Simulation summary

clean (111) surface of copper, reaction [C8H17S]* + Hf(NMe2)4 → NMe2* + [C8H17S]Hf(NMe2)3 (Hf(NMe2)4 = tetrakis(dimethylamido)hafnium) at a full inhibitor layer of 1-octanethiol (bound by OctSH → C8H17S* + ½ H2; 6.1 per nm²), in-plane cell area 1.48 nm² by rev-vdW-DF2//r2SCAN+rVV10 (remark: not checked against measurements; a surface atom is drawn up, over an unknown barrier; an inhibitor lifts off the surface, over an unknown barrier; from a constrained structure, not a true saddle) -> ETS relative to the separated reactants 3.37 eV, activation energy Ea referenced to the adsorbed state 3.82 eV
clean (0001) surface of ruthenium, reaction Ru(tmm)(CO)3 → C7H5O3Ru* + H* (by C-H scission; Ru(tmm)(CO)3 = tricarbonyl(trimethylenemethane)ruthenium) at a full inhibitor layer of methanethiol (bound by MeSH → CH3S* + ½ H2; 6.3 per nm²), in-plane cell area 1.57 nm² by rev-vdW-DF2//r2SCAN+rVV10 (remark: not checked against measurements; an unconfirmed saddle; the inhibitors move aside, over an unknown barrier) -> ETS relative to the separated reactants 1.97 eV, activation energy Ea referenced to the adsorbed state 2.26 eV, ΔETS, inhibited minus uninhibited surface, each at its best site 5.00 eV
a-SiO₂ slab with 4.1 surface OH per nm², reaction O-H* + MoO2Cl2 → O-MoO2Cl* + HCl at a full inhibitor layer of pinacolborane (bound by HBpin + H* → BC6H12O2* + H2; 2.8 per nm²), less one molecule per cell,, in-plane cell area 1.45 nm² by rev-vdW-DF2//r2SCAN+rVV10 (remark: not checked against measurements; one patch of a glass that a learned potential made; the slab has a lower form) -> ETS relative to the separated reactants 0.20 eV, activation energy Ea referenced to the adsorbed state 0.70 eV, E(adsorbed products) − E(separated reactants) -0.08 eV, reaction energy from the separated reactants to the separated products 0.29 eV
clean (110) surface of tungsten, reaction HfCl4 → HfCl3* + Cl* at a full inhibitor layer of methanesulfonic acid (bound by MeSO3H → CH3SO3* + ½ H2; 6.1 per nm²), less one molecule per cell,, in-plane cell area 1.48 nm² by r2SCAN+rVV10 (remark: not checked against measurements; from a constrained structure, not a true saddle; the inhibitors move aside, over an unknown barrier; the top may be a constrained point on the way into the layer) -> ETS relative to the separated reactants -0.71 eV, ΔETS, inhibited minus uninhibited surface, each at its best site 2.31 eV